| Crystal | Case | Method | Remark | Result |
|---|---|---|---|---|
| O_i in low-density a-InGaZnO$_{4}$ (ρ = 5.24 g/cm³) | per-site values, averaged | r²SCAN + transition-state theory | a learned potential made the glass; not checked against measurements; it may sooner change its charge at some sites; a lower hop is often missed | log10 of the excess O²⁻ hopping rate in s⁻¹ over the lowest barrier, charge state -2, at 100 °C 1.2; log10 of the excess O²⁻ hopping rate in s⁻¹ over the lowest barrier, charge state -2, at 250 °C 4.5; log10 of the excess O²⁻ hopping rate in s⁻¹ over the lowest barrier, charge state -2, at 400 °C 6.3 |
| an interstitial N2 molecule in amorphous In-Ga oxide (In:Ga = 1:2) | mean over sites beside voids | HSE06 + transition-state theory with r²SCAN prefactors | a learned potential made the glass; not checked against measurements; a lower hop is often missed; one hop doesn't show how mobile it is | log₁₀(k/s⁻¹) of the lowest-barrier N$_{2}$ migration hop at 100 °C, q = 0 -10.3; log₁₀(k/s⁻¹) of the lowest-barrier N$_{2}$ migration hop at 250 °C, q = 0 -3.7; log₁₀(k/s⁻¹) of the lowest-barrier N$_{2}$ migration hop at 400 °C, q = 0 0.0 |